Simulation summary

With harmonic transition-state theory on r2SCAN+rVV10//rev-vdW-DF2, we obtain for the reaction Ru(EtCp)(dmpd)* → Ru(cyclo[C(CHCH3)CHCHCHCH])(dmpd)* + H* on Ru(0001) precovered with 3.8 NH per nm² (1.59 nm² cell, dmpd: 2,4-dimethylpentadienyl) (remark: the same calculation in rev-vdW-DF2 missed its lab check on clean surfaces' barriers; may be too fast, as any rise to the separated fragments isn't counted) a log10(k<sub>f</sub>/s⁻¹) at 200 °C of 8.3, a log10(k<sub>f</sub>/s⁻¹) at 300 °C of 9.1 and a log10(k<sub>f</sub>/s⁻¹) at 400 °C of 9.7. With harmonic transition-state theory on rev-vdW-DF2, we obtain for the loss of one H atom from adsorbed RhH(CO) to the Rh(111) surface, leaving Rh(CO)* and H* (remark: this method missed its lab check on barriers) a log10(k<sub>f</sub>/s⁻¹) at 200 °C of 11.4, a log10(k<sub>f</sub>/s⁻¹) at 300 °C of 11.8, a log10(k<sub>f</sub>/s⁻¹) at 400 °C of 12.1 and a log10 of the reverse reaction rate per site in s⁻¹ at unit coverages and 300 °C of 11.5. Calculations on the reaction Ti(N(CH3)2)2(NH3)* → Ti(HN(CH3)2)(N(CH3)2)(NH2)* on N/Ti-terminated TiN(100) with harmonic transition-state theory on optB88-vdW//rev-vdW-DF2 (remark: the same calculation in rev-vdW-DF2 missed its lab check on barriers) yield a log10(k<sub>f</sub>/s⁻¹) at 200 °C of 4.0, a log10(k<sub>f</sub>/s⁻¹) at 300 °C of 5.7, a log10(k<sub>f</sub>/s⁻¹) at 400 °C of 6.8 and a log10 k<sub>b</sub>(300 °C) in s⁻¹, backward reaction of 5.8. Calculations on the reaction BBB* → B2* + B* on Ir(211) with harmonic transition-state theory on RPBE//rev-vdW-DF2 (remark: the saddle has no imaginary mode on a rigid slab; the surface itself rearranges; the barrier may be too low, as DFT didn't follow the whole path) yield a log10(k<sub>f</sub>/s⁻¹) at 200 °C of 11.9, a log10(k<sub>f</sub>/s⁻¹) at 300 °C of 12.0, a log10(k<sub>f</sub>/s⁻¹) at 400 °C of 12.1 and a log10 of the reverse reaction rate per site in s⁻¹ at unit coverages and 300 °C of 4.5. Calculations on the reaction Co(CH3N(CH3)CH2CHN(CH3)CH3)Cl* → Co(CH3N(CH3)CH2CHN(CH3)CH3)* + Cl* on Co(0001) with harmonic transition-state theory on rev-vdW-DF2 (remark: this method missed its lab check on barriers) yield a log10(k<sub>f</sub>/s⁻¹) at 200 °C of 11.6, a log10(k<sub>f</sub>/s⁻¹) at 300 °C of 11.8, a log10(k<sub>f</sub>/s⁻¹) at 400 °C of 11.9 and a log10 of the reverse reaction rate per site in s⁻¹ at unit coverages and 300 °C of 9.9. With harmonic transition-state theory on rev-vdW-DF2, we obtain for the reaction CH<sub>2</sub>CN* + O* → CHCN* + OH* on the Cu(111) surface (remark: this method missed its lab check on barriers) a log10 of the forward rate constant in s⁻¹ at 200 °C, per site at unit coverages of 5.6, a log10 of the forward rate constant in s⁻¹ at 300 °C, per site at unit coverages of 6.8, a log10 of the forward rate constant in s⁻¹ at 400 °C, per site at unit coverages of 7.7 and a log10 of the reverse reaction rate per site in s⁻¹ at unit coverages and 300 °C of 6.9. Calculations on the reaction Al(CH3CH(CH2)CH3)(Cp)* → Al(CH3CH(CH2)CH3)* + (Cp)* on Al-terminated γ-TiAl(110) with harmonic transition-state theory on RPBE//rev-vdW-DF2 (remark: no saddle, as the path falls straight to the products) yield a log10(k<sub>f</sub>/s⁻¹) at 200 °C of 11.3, a log10(k<sub>f</sub>/s⁻¹) at 300 °C of 11.5, a log10(k<sub>f</sub>/s⁻¹) at 400 °C of 11.6 and a log10 of the reverse reaction rate per site in s⁻¹ at unit coverages and 300 °C of 6.8. With harmonic transition-state theory on optB88-vdW//rev-vdW-DF2, we obtain for SiCl<sub>2</sub>I* → SiCl<sub>2</sub>* + I* on the Si-terminated Mo<sub>3</sub>Si(110) surface (remark: the same calculation in rev-vdW-DF2 missed its lab check on barriers) a log10(k<sub>f</sub>/s⁻¹) at 200 °C of 11.5, a log10(k<sub>f</sub>/s⁻¹) at 300 °C of 11.7, a log10(k<sub>f</sub>/s⁻¹) at 400 °C of 11.8 and a log10 of the reverse reaction rate per site in s⁻¹ at unit coverages and 300 °C of 11.8. Calculations on the reaction Ni(Cp)* → Ni(cyclo[CCHCHCHCH])* + H* on Ni(111) with harmonic transition-state theory on optB88-vdW//rev-vdW-DF2 (remark: the same calculation in rev-vdW-DF2 missed its lab check on barriers; the barrier may be too low, as DFT didn't follow the whole path) yield a log10(k<sub>f</sub>/s⁻¹) at 200 °C of 6.2, a log10(k<sub>f</sub>/s⁻¹) at 300 °C of 7.2, a log10(k<sub>f</sub>/s⁻¹) at 400 °C of 7.9 and a log10 of the reverse reaction rate per site in s⁻¹ at unit coverages and 300 °C of 8.3. Calculations on TaF<sub>4</sub>* → TaF<sub>3</sub>* + F* on the Si-terminated TaSi<sub>2</sub>(10-12) surface with harmonic transition-state theory on optB88-vdW//rev-vdW-DF2 (remark: the same calculation in rev-vdW-DF2 missed its lab check on barriers; the barrier may be far too high, as the path may not begin at the reactant's lowest pose) yield a log10(k<sub>f</sub>/s⁻¹) at 200 °C of 4.7, a log10(k<sub>f</sub>/s⁻¹) at 300 °C of 6.1, a log10(k<sub>f</sub>/s⁻¹) at 400 °C of 7.0 and a log10 of the reverse reaction rate per site in s⁻¹ at unit coverages and 300 °C of 9.1. Calculations on SiClI* → SiCl* + I* on the Si-terminated NiSi<sub>2</sub>(111) surface with harmonic transition-state theory on r2SCAN+rVV10//rev-vdW-DF2 (remark: the same calculation in rev-vdW-DF2 missed its lab check on barriers; no saddle, as the path falls straight to the products) yield a log10(k<sub>f</sub>/s⁻¹) at 200 °C of 13.0, a log10(k<sub>f</sub>/s⁻¹) at 300 °C of 13.1, a log10(k<sub>f</sub>/s⁻¹) at 400 °C of 13.0 and a log10 of the reverse reaction rate per site in s⁻¹ at unit coverages and 300 °C of 10.2. Calculations on the surface reaction AlH(CH3)2Cl(ads) + RhCl2(ads) → Al(CH3)2Cl(ads) + RhHCl2(ads) on Al/Rh-terminated RhAl(110) with harmonic transition-state theory on r2SCAN+rVV10//rev-vdW-DF2 (remark: the same calculation in rev-vdW-DF2 missed its lab check on barriers; a bond is so stretched that an adsorbate may be little more than its pieces; close to its periodic image, so may depend on the cell's size; only an estimate, as no saddle converged; further bonds break past the saddle) yield a log10 of the forward rate constant in s⁻¹ at 200 °C, per site at unit coverages of 4.7, a log10 of the forward rate constant in s⁻¹ at 300 °C, per site at unit coverages of 6.2 and a log10 of the forward rate constant in s⁻¹ at 400 °C, per site at unit coverages of 7.2. Calculations on the reaction Mo(CH2CHCH2)Cp(CO)* → MoCp(CO)* + CH2CHCH2* on Mo(111) with harmonic transition-state theory on RPBE//rev-vdW-DF2 (remark: further bonds break past the saddle) yield a log10(k<sub>f</sub>/s⁻¹) at 200 °C of 10.1, a log10(k<sub>f</sub>/s⁻¹) at 300 °C of 10.7, a log10(k<sub>f</sub>/s⁻¹) at 400 °C of 11.2 and a log10 of the reverse reaction rate per site in s⁻¹ at unit coverages and 300 °C of 4.6. Calculations on PH* → H* + P* on the Si-terminated PtSi(011) surface (b < a < c setting) with harmonic transition-state theory on RPBE//rev-vdW-DF2 yield a log10(k<sub>f</sub>/s⁻¹) at 200 °C of 7.4, a log10(k<sub>f</sub>/s⁻¹) at 300 °C of 8.4, a log10(k<sub>f</sub>/s⁻¹) at 400 °C of 9.1 and a log10 of the reverse reaction rate per site in s⁻¹ at unit coverages and 300 °C of 6.6. With harmonic transition-state theory on optB88-vdW//rev-vdW-DF2, we obtain for CH<sub>2</sub>NC* → CH<sub>2</sub>* + CN* on Ru/Si-terminated RuSi(110) with the CsCl structure (remark: the same calculation in rev-vdW-DF2 missed its lab check on barriers) a log10(k<sub>f</sub>/s⁻¹) at 200 °C of 5.0, a log10(k<sub>f</sub>/s⁻¹) at 300 °C of 6.5, a log10(k<sub>f</sub>/s⁻¹) at 400 °C of 7.6 and a log10 of the reverse reaction rate per site in s⁻¹ at unit coverages and 300 °C of 7.5. With harmonic transition-state theory on optB88-vdW//rev-vdW-DF2, we obtain for the reaction N2* → 2 N* on Si-terminated hexagonal MoSi2(10-11) (remark: the same calculation in rev-vdW-DF2 missed its lab check on barriers; the surface itself rearranges) a log10(k<sub>f</sub>/s⁻¹) at 200 °C of 5.8, a log10(k<sub>f</sub>/s⁻¹) at 300 °C of 6.9 and a log10(k<sub>f</sub>/s⁻¹) at 400 °C of 7.7. Calculations on the reaction EtCpH* → (EtCp)* + H* on Al-terminated RuAl(100) (EtCpH: 1-ethylcyclopentadiene) with harmonic transition-state theory on optB88-vdW//rev-vdW-DF2 (remark: the same calculation in rev-vdW-DF2 missed its lab check on barriers) yield a log10(k<sub>f</sub>/s⁻¹) at 200 °C of 8.2, a log10(k<sub>f</sub>/s⁻¹) at 300 °C of 9.2, a log10(k<sub>f</sub>/s⁻¹) at 400 °C of 9.8, a log10 of the reverse reaction rate per site in s⁻¹ at unit coverages and 300 °C of 6.2 and a log10 of the reactive sticking probability at 300 °C of 0.0. With harmonic transition-state theory on RPBE//rev-vdW-DF2, we obtain for the reaction Al(C2H5)3Cl* + ScCp2* → Sc(C2H5)Cp2* + Al(C2H5)2Cl* on Al/Sc-terminated Al3Sc(111) (remark: close to its periodic image, so may depend on the cell's size; only an estimate, as no saddle converged) a log10 of the forward rate constant in s⁻¹ at 200 °C, per site at unit coverages of -1.4, a log10 of the forward rate constant in s⁻¹ at 300 °C, per site at unit coverages of 0.6, a log10 of the forward rate constant in s⁻¹ at 400 °C, per site at unit coverages of 2.0 and a log10 of the reverse reaction rate per site in s⁻¹ at unit coverages and 300 °C of 1.6. With harmonic transition-state theory on r2SCAN+rVV10//rev-vdW-DF2, we obtain for the reaction CuCl* → Cu* + Cl* on Al-terminated θ-CuAl2(001) precovered with 3.4 CH3CH(CH2)CH3 per nm² (simulation cell of 1.46 nm² in the surface plane) (remark: the same calculation in rev-vdW-DF2 missed its lab check on clean surfaces' barriers; the surface itself rearranges; the layer rearranges into a higher form than its reference, and a lower one may exist; no saddle, as the path falls straight to the products) a log10(k<sub>f</sub>/s⁻¹) at 200 °C of 10.7, a log10(k<sub>f</sub>/s⁻¹) at 300 °C of 11.0, a log10(k<sub>f</sub>/s⁻¹) at 400 °C of 11.1, a log10 of the reverse reaction rate per site in s⁻¹ at unit coverages and 300 °C of 5.6 and a decadic logarithm of the reactive sticking coefficient at 300 °C in the absence of blocking by the layer of 0.0. Calculations on the elementary step TiI3* → TiI2* + I* at the Si/Ti-terminated (0001) surface of Ti5Si3 with harmonic transition-state theory on rev-vdW-DF2 (remark: this method missed its lab check on barriers; the saddle is mainly another motion than the bond's breaking) yield a log10(k<sub>f</sub>/s⁻¹) at 200 °C of 11.8, a log10(k<sub>f</sub>/s⁻¹) at 300 °C of 11.9 and a log10(k<sub>f</sub>/s⁻¹) at 400 °C of 12.0. Calculations on the reaction H2O* + Cl* → HCl* + OH* on Al/Co-terminated CoAl(110) with harmonic transition-state theory on optB88-vdW//rev-vdW-DF2 (remark: the same calculation in rev-vdW-DF2 missed its lab check on barriers) yield a log10 of the forward rate constant in s⁻¹ at 200 °C, per site at unit coverages of 3.3, a log10 of the forward rate constant in s⁻¹ at 300 °C, per site at unit coverages of 5.0, a log10 of the forward rate constant in s⁻¹ at 400 °C, per site at unit coverages of 6.1 and a log10 of the reverse reaction rate per site in s⁻¹ at unit coverages and 300 °C of 10.8. Calculations on Ni(CH<sub>3</sub>NC(CH<sub>3</sub>)NCH<sub>2</sub>)(Me-amd)* → Ni(Me-amd)* + CH<sub>3</sub>NC(CH<sub>3</sub>)NCH<sub>2</sub>* on the Ni/Si-terminated NiSi(111) surface (Me-amd: N,N'-dimethylacetamidinate) with harmonic transition-state theory on RPBE//rev-vdW-DF2 (remark: the barrier may be far too high, as the path may not begin at the reactant's lowest pose) yield a log10(k<sub>f</sub>/s⁻¹) at 200 °C of 5.7, a log10(k<sub>f</sub>/s⁻¹) at 300 °C of 7.1, a log10(k<sub>f</sub>/s⁻¹) at 400 °C of 8.2 and a log10 of the reverse reaction rate per site in s⁻¹ at unit coverages and 300 °C of 2.2. Calculations on the dissociation of adsorbed Ta(HCl)(NH)Cl<sub>2</sub> to adsorbed Ta(NH)Cl<sub>2</sub> and HCl on N-terminated ε-TaN(10-11) with harmonic transition-state theory on r2SCAN+rVV10//rev-vdW-DF2 (remark: the same calculation in rev-vdW-DF2 missed its lab check on barriers; a reactant or product has no intact minimum) yield a log10(k<sub>f</sub>/s⁻¹) at 200 °C of 5.1, a log10(k<sub>f</sub>/s⁻¹) at 300 °C of 6.4 and a log10(k<sub>f</sub>/s⁻¹) at 400 °C of 7.3. With harmonic transition-state theory on r2SCAN+rVV10//rev-vdW-DF2, we obtain for the surface reaction CHCHC_ads → C<sub>2</sub>H<sub>2</sub>_ads + C<sub>ads</sub> over Pt(111) (remark: the same calculation in rev-vdW-DF2 missed its lab check on barriers) a log10(k<sub>f</sub>/s⁻¹) at 200 °C of -0.7, a log10(k<sub>f</sub>/s⁻¹) at 300 °C of 1.8, a log10(k<sub>f</sub>/s⁻¹) at 400 °C of 3.5 and a log10 of the reverse reaction rate per site in s⁻¹ at unit coverages and 300 °C of -0.6.